First-principles data

rev-vdW-DF2 run on reaction Ru(Me-amd)2(CO)2* → Ru(Me-amd)2(CO)* + CO* on Ru(0001) precovered with 5.0 H per nm², 1.59 nm² cell, Me-amd: N,N'-dimethylacetamidinate (remark: this method missed its lab check on clean surfaces' barriers; the search may have missed a lower arrangement of the layer) finished: activation energy (E_a) relative to the adsorbed reactant state = 0.26 eV, transition-state energy referenced to the vapour-phase reactant = -4.27 eV
r2SCAN+rVV10//rev-vdW-DF2 run on reaction Rh(hfac)(CO)2* → Rh(CO)2* + hfac* on Rh(111) precovered with 5.7 NH per nm², 1.57 nm² cell, hfac: hexafluoroacetylacetonate (remark: the same calculation in rev-vdW-DF2 missed its lab check on clean surfaces' barriers; the barrier may be too high, as the path starts above the reactants' lowest state; the slab's lower magnetic state isn't used) finished: activation energy (E_a) relative to the adsorbed reactant state = 2.39 eV, transition-state energy referenced to the vapour-phase reactant = -0.96 eV, transition-state destabilization relative to the clean surface, both energies referenced to the gas (positive = less stable) = 2.40 eV